Simulation summary

According to r²SCAN, Na5YMo4O16 (I41/a) has an electron effective mass m* of 4.90 m_e.